Simulation summary

Formula; Case; Functional; Remark; Result
N vacancy near the pseudomorphic Al0.25Ga0.75N/GaN(0001) interface; 4.2 Å into the GaN from interface 1, the Ga face, (0001), of GaN against Al0.25Ga0.75N, total charge +2, reaction: H in the N vacancy → the vacancy + H on a nearby anion; HSE06 + transition-state theory with a kT/h prefactor; "one path at one site in one model; not checked against measurements"; "log10(k_forward [s⁻¹]), ZPE included, at 125 °C -17.6; log10(k_forward [s⁻¹]), ZPE included, at 400 °C -4.9"
a regular O atom near the interface of SiO2 on the polar faces of 4H-SiC; 2.5 Å into the amorphous SiO2 from interface 2, the C face, (000-1), of 4H-SiC against SiO2, total charge +1, reaction: H in a bond of the channel → H on the interface's O; r2SCAN + transition-state theory with a kT/h prefactor; "one path at one site in one model; the bonds that change differ from those named; may include a change elsewhere in the stack; not checked against measurements"; "log10(k_forward [s⁻¹]), ZPE included, at 125 °C -5.4; log10(k_forward [s⁻¹]), ZPE included, at 400 °C 2.3; log10 of the reverse-reaction rate per second with zero-point vibrational energy correction, 125 °C -7.8; log10 of the reverse-reaction rate per second with zero-point vibrational energy correction, 400 °C 0.9"